DFT results

According to HSE06, ordered SrCu<sub>2</sub>As<sub>0.5</sub>Sb<sub>1.5</sub> in P-4m2 has a DOS near E<sub>F</sub> (about ±0.4 eV) of 0.251 states/eV per atom.

At the r2SCAN+D3(BJ)-ATM+SOC level, the Ge<sub>Si</sub> defect in B<sub>2</sub>SiTa<sub>5</sub> in Fmmm (substituted fraction x = 1/4) shows a DOS near E<sub>F</sub> (about ±0.4 eV) of 0.314 states/eV per atom.

At the PBEsol level, AlCr<sub>6</sub>P in Pm-3 shows a DOS near E<sub>F</sub> (about ±0.4 eV) of 0.676 states/eV per atom.

At the r2SCAN+SOC level, the Ag<sub>Pd</sub> defect in PdSiSr in P2<sub>1</sub>3 (substituted fraction x = 1/16) shows a DOS near E<sub>F</sub> (about ±0.4 eV) of 0.299 states/eV per atom.

At the r2SCAN level, the Nb<sub>Pt</sub> defect in platinum (with 12.5% niobium) shows a DOS near E<sub>F</sub> (about ±0.4 eV) of 0.931 states/eV per atom.

According to r2SCAN, As<sub>2</sub>Bi<sub>4</sub>La<sub>5</sub>Te<sub>2</sub>Y<sub>3</sub> in Cm has a DOS near E<sub>F</sub> (about ±0.4 eV) of 0.329 states/eV per atom and an alloy formation enthalpy from the P2/m parent compounds La<sub>4</sub>Bi<sub>2</sub>AsTe and Y<sub>4</sub>Bi<sub>2</sub>AsTe of 21.91 meV atom⁻¹.

At the PBEsol level, Fe substituting for Nb in Ta2NbO6 in P42/mnm (1 in 4) shows a DOS near E<sub>F</sub> (about ±0.4 eV) of 0.286 states/eV per atom, a spin polarization around the Fermi energy of -18.77 %, a total spin magnetic moment of the cell of 3.066 μB and a maximum site-projected spin moment of 3.112 μB.

According to HSE06, the Zr<sub>Hf</sub> defect (next to 4 C and 1 N) in C<sub>4</sub>Hf<sub>8</sub>N<sub>3</sub> in C2/m (substituted fraction x = 1/16) has a DOS near E<sub>F</sub> (about ±0.4 eV) of 0.199 states/eV per atom.

At the PBEsol level, the N<sub>O</sub> defect in scandium monoxide in P6<sub>3</sub>/mmc (substituted fraction x = 1/18) shows a DOS near E<sub>F</sub> (about ±0.4 eV) of 0.305 states/eV per atom.

According to optPBE-vdW, AlMnRuTi in F-43m has a DOS near E<sub>F</sub> (about ±0.4 eV) of 0.864 states/eV per atom, a spin polarization around the Fermi energy of -78.23 % and a maximum site-projected spin moment of 2.122 μB.

According to HSE06+D3(BJ), the neutral V<sub>Hf</sub> defect in ordered Hf<sub>0.5</sub>Zr<sub>0.5</sub>Se<sub>1.5</sub>Te<sub>0.5</sub> in P-3m1 (supercell of 36 atoms) has a DOS near E<sub>F</sub> (about ±0.4 eV) of 0.262 states/eV per atom.

According to HSE12s, the Ga<sub>Si</sub> defect (next to 4 Pt, 3 Si and 3 Ti) in PtSi<sub>2</sub>Ti in Pmn2<sub>1</sub> (substituted fraction x = 1/16) has a DOS near E<sub>F</sub> (about ±0.4 eV) of 0.329 states/eV per atom.

At the HSE06 level, GaIr<sub>6</sub>Ru in P4/mmm shows a DOS near E<sub>F</sub> (about ±0.4 eV) of 0.438 states/eV per atom.

At the r2SCAN level, Al<sub>4</sub>Mo<sub>2</sub>Sc in I4/mmm shows a DOS near E<sub>F</sub> (about ±0.4 eV) of 0.451 states/eV per atom.

According to LDA, a neutral Ti-on-Ir antisite in Ti3Ir2CuGaAl2 in Amm2 (27-atom cell) has a DOS near E<sub>F</sub> (about ±0.4 eV) of 0.610 states/eV per atom.

According to PBEsol, Zn substituting for Mg (site 4 of 4) in Ca3Mg7Ag4 in C2/m (1 in 21) has a DOS near E<sub>F</sub> (about ±0.4 eV) of 0.526 states/eV per atom.